crystal; symmetry; case; method; remark; defect formation energy [eV]
Si6C5Ge; C222; neutral Si vacancy (3-fold site), 48-atom cell, from the pure elements; r²SCAN+D3(BJ); doubtful: the cell isn't fully relaxed; 1.40
Cd2BiAsO6; Cmc21; neutral point defect Li_i, 40-atom cell, from the pure elements; PBEsol; -; -0.65
Hf2GaBi3; P-4m2; neutral Bi vacancy (5-fold site), 24-atom cell, from the pure elements; PBEsol; -; 2.76
V2Pt3; I4/mmm; neutral point defect Pt_V, 25-atom cell, Pt-rich; PET-OMat-S (machine-learned potential); -; -0.54
Mg2IrAl3; P63/mmc; neutral Al-on-Mg antisite, 36-atom cell, from the pure elements; r2SCAN; -; 0.49
LaPdGa5; P4/mmm; neutral point defect V_Pd, 28-atom cell, from the pure elements; PBEsol; -; 2.55
Ca4Ir; Pm-3m; neutral point defect V_Ir, 40-atom cell, Ca-rich; r²SCAN+SOC; doubtful; -0.41
Cd8SSe7; P3m1; neutral Cd vacancy (site 8 of 8), 48-atom cell, from the pure elements; SevenNet-0 (machine-learned potential); -; 3.01
ordered Sn0.125Si0.875; P21/m; neutral point defect Cu_i, 32-atom cell, Si-rich; PBEsol; -; 1.00
Mo7Ag; P4/mmm; neutral B interstitial, 32-atom cell, Ag-rich; r²SCAN+SOC; doubtful: it includes the strain energy of another functional's geometry; 0.88
Zr2Ti5NiSi8; Pm; neutral point defect V_Zr (5-fold site), 32-atom cell, from the pure elements; HSE06; doubtful: it includes the strain energy of another functional's geometry; 3.80
ordered CdS0.5Se0.5; Cm; neutral point defect Li_i, 32-atom cell, from the pure elements; HSE06; doubtful: it includes the strain energy of another functional's geometry; 0.09
ScHfCo4; F-43m; neutral point defect V_Hf, 24-atom cell, from the pure elements; MACE-MPA-0 (machine-learned potential); -; 2.28
WMoIrRh; Pmmm; neutral W vacancy, 32-atom cell, from the pure elements; PET-OMat-S (machine-learned potential); -; 2.69
La2Ir4InAs3; P-4m2; neutral point defect He_i, 30-atom cell, from the pure elements; PET-OMat-S (machine-learned potential); -; 1.49
LaTaN2O; Pmc21; neutral point defect V_Ta, 40-atom cell, from the pure elements; r2SCAN; doubtful; 13.68
A-type promethium(III) oxide; -; neutral point defect Li_i, 30-atom cell, Pm-rich; SCAN; doubtful: it includes the strain energy of another functional's geometry; 1.94
Si5C3; I-42m; neutral C vacancy (site 1 of 2), 40-atom cell, C-rich; PET-OMat-S (machine-learned potential); -; 2.67
Ag6Cu; I4/mmm; neutral point defect N_i, 35-atom cell, Cu-rich; PBEsol; -; 2.40
K2NbSnO6; Fm-3m; neutral point defect Nb_Sn, 40-atom cell, from the pure elements; mBEEF; doubtful: it includes the strain energy of another functional's geometry; -6.29
Ca3Ag8Ga; Cm; neutral point defect Ga_Ca (next to 12 Ag and 4 Ca), 36-atom cell, from the pure elements; PBEsol; -; 0.83
TiNbF6; Fm-3m; neutral point defect Ti_i, 32-atom cell, from the pure elements; PBEsol; -; 4.65
SrPdF6; R-3; neutral point defect Pd_i, 32-atom cell, from the pure elements; r2SCAN; -; 1.20
VIr8; I4/mmm; neutral V-on-Ir antisite (next to 11 Ir and 1 V), 27-atom cell, V-rich; PBEsol; -; -1.30
CrCo2Ga; P4/mmm; neutral point defect H_i, 32-atom cell, from the pure elements; BEEF-vdW; doubtful: it includes the strain energy of another functional's geometry; 0.31
Mg4RhCu3; P4/mmm; neutral point defect Mg_Cu (site 1 of 3), 32-atom cell, from the pure elements; r2SCAN; -; 0.34
Pt5PdAg2; C2/m; neutral point defect V_Pd, 32-atom cell, from the pure elements; MACE-MPA-0 (machine-learned potential); -; 1.06
AlB2P3; P3m1; neutral point defect V_Al (site 1 of 2), 36-atom cell, from the pure elements; PET-OMat-S (machine-learned potential); -; 0.95
kesterite-type copper zinc tin sulfide; -; neutral point defect V_Sn, 32-atom cell, from the pure elements; r2SCAN; -; 3.41
Ba2PbB6O12; R-3; neutral point defect V_B, 42-atom cell, from the pure elements; PBEsol; -; 8.75
TiMo2Al2; P4/mbm; neutral point defect B_i, 30-atom cell, from the pure elements; r²SCAN+SOC; -; 0.25
InGa7Te2Se6; P1; neutral Ga vacancy (site 1 of 7), 32-atom cell, from the pure elements; r²SCAN+D3(BJ); doubtful: it includes the strain energy of another functional's geometry; 2.76